Simulation summary

r2SCAN gives orthorhombic SnCoMg₄ [Immm] a net spin moment of 0.18 μB/atom. r2SCAN+rVV10 predicts that monoclinic AmI₅ [Cm] has a spontaneous magnetization of 0.27 T and a Fermi-level spin polarization of 72 %.